Computed values

Task: estimate the HISS result for a dangling bond on oxygen bridging two hafnium atoms, with hydrogen introduced, near the interface of an amorphous HfO₂ film on a single layer of WS₂ (depth in a-HfO₂ = 1.2 Å, relative to interface 1) (remark: one site in one model; a lower structure may be missing; not checked against measurements).
Answer: energy required to remove the H atom to a free neutral atom at fixed defect charge 0 5.32 eV, E_b relative to an isolated H atom (positive if bound), E_F at the valence-band maximum of monolayer WS₂ 5.04 eV, E_b (>0 bound, free H atom reference) at midgap E_F in ML WS₂ 3.97 eV and passivation energy relative to a free H atom (positive for binding), E_F at the conduction-band edge of monolayer WS₂ 2.89 eV

Q: What does rev-vdW-DF2 give for the reaction Si2Cl6* → 2 SiCl3* on Si-terminated tetragonal MoSi2(112) precovered with 1.8 C6H6 per nm² (1.65 nm² cell) (remark: this method missed its lab check on clean surfaces' barriers; the clean surface's value is doubtful; only an estimate, as no saddle converged; the clean surface's cell may differ in width; further bonds break past the saddle)?
A: The change in apparent activation energy relative to the clean surface, both measured from the gas phase is 0.38 eV.

Q: What does r2SCAN give for an O atom (bonded to 2 Ga and 1 Zn; 3.12 Å from the defect) at an O vacancy holding two H (charge 0; as two H on metals; the missing O was bonded to 1 In, 2 Ga and 1 Zn; nearest metals Ga at 2.0 Å, Ga at 2.2 Å, In at 2.3 Å, Zn at 2.8 Å and Ga at 3.4 Å) in amorphous In-Ga-Zn-O (In:Ga:Zn = 2:3:1) (remark: such values missed their lab check; a learned potential made the glass)?
A: The C_Q(¹⁷O) is 5.63 MHz and the electric-field-gradient (EFG) asymmetry η is 0.56.

Task: estimate the harmonic transition-state theory on RPBE//rev-vdW-DF2 result for the NiSi₂(111) surface reaction SiH₂I₂* → SiHI₂* + H* (Si-terminated slab, 15.6 at./nm² of preadsorbed Si) (surface cell area 1.15 nm²) (remark: a lower path, on which other bonds change too, may exist; only an estimate, as no saddle converged; the reactant is unbound in this method, so this means little).
Answer: log10(k_1/s⁻¹), forward step, T = 200 °C 4.9, log10(k_1/s⁻¹), forward step, T = 300 °C 6.1 and log10(k_1/s⁻¹), forward step, T = 400 °C 6.9